First-principles data

formula & case & theory & remark & isotropic ⁶⁷Zn hyperfine coupling [MHz] & principal ⁶⁷Zn hyperfine value (smallest in size) [MHz] & principal ⁶⁷Zn hyperfine value (middle in size) [MHz] & principal ⁶⁷Zn hyperfine value (largest in size) [MHz] \\
\hline
low-density amorphous InGaZnO4 (5.24 g/cm³) & Zn atom (neighbours O at 1.92, 2.01 and 2.10 Å; H at 1.74 Å; nearest metal Zn at 2.91 Å; 1.74 Å from the defect) at an O vacancy holding one H (charge 0; as H on metal; the missing O was bonded to 2 In and 2 Zn; nearest metals In at 1.8 Å, In at 2.2 Å, Zn at 2.3 Å, Zn at 2.5 Å and Ga at 4.0 Å) & LAK on r2SCAN geometries & not checked against measurements; a learned potential made the glass; the isotropic part lacks core polarization; this form is never the stable one in HSE06 & 36.6 & 33.0 & 34.0 & 42.6 \\